DFT results

When the Mg-V-Ru-Co compound MgVRuCo [F$\bar{4}$3m, #216] is calculated with DFT-LDA (remark: doubtful: the average over energy may be far from the value at the Fermi level itself, and can even change the other way), the electronic DOS in a window of about ±0.4 eV centered on the Fermi energy is 0.544 states/eV per atom. When neutral antisite magnesium on the selenium sublattice ($\mathrm{Mg_{Se}}$) (5-fold site) in barium magnesium lanthanum selenide Ba$_3$MgLa$_3$Se$_8$ [R$\bar{3}$m, #166] (30-atom cell) is calculated with HSE, the electronic DOS in a window of about ±0.4 eV centered on the Fermi energy is 0.307 states/eV per atom. We ran DFT-LDA on rhenium at the tungsten position ($\mathrm{Re_{W}}$) in hafnium tungsten silicide HfWSi [Pnma, #62] (1 in 8) and found that its electronic DOS in a window of about ±0.4 eV centered on the Fermi energy is 0.457 states/eV per atom. When aluminum at the chromium position ($\mathrm{Al_{Cr}}$) in cubic chromium nitride (25% Al) is calculated with WC (remark: not the ground state), the electronic DOS in a window of about ±0.4 eV centered on the Fermi energy is 0.696 states/eV per atom, the spin polarisation in the vicinity of the Fermi level is 72.56 %, the total magnetization of the cell is 7.609 μB and the largest local magnetic moment (spin contribution) is 2.103 μB. When a neutral H interstitial in Sc2MnPt9 [P4/mmm] (24-atom cell) is calculated with r²SCAN, the electronic DOS in a window of about ±0.4 eV centered on the Fermi energy is 0.617 states/eV per atom, the spin polarisation in the vicinity of the Fermi level is 10.79 %, the total magnetization of the cell is 9.45 μB and the largest local magnetic moment (spin contribution) is 4.205 μB. When boron at the nitrogen position ($\mathrm{B_{N}}$) in zirconium tantalum nitride ZrTa$_2$N [P4/nmm, #129] (1 in 8) is calculated with HSE, the electronic DOS in a window of about ±0.4 eV centered on the Fermi energy is 0.483 states/eV per atom. We ran AM05 on silver at the ruthenium position ($\mathrm{Ag_{Ru}}$) in Ru-Co-Cu-Al compound RuCoCuAl [F$\bar{4}$3m, #216] (1 in 8) and found that its electronic DOS in a window of about ±0.4 eV centered on the Fermi energy is 1.082 states/eV per atom, its spin polarisation in the vicinity of the Fermi level is -37.40 %, its total magnetization of the cell is 10.85 μB and its largest local magnetic moment (spin contribution) is 0.995 μB. We ran GGA-PBEsol on the calcium nickel zinc antimonide Ca$_3$Ni$_2$Zn$_2$Sb$_4$ [P$\bar{3}$m1, #164] and found that its electronic DOS in a window of about ±0.4 eV centered on the Fermi energy is 0.539 states/eV per atom.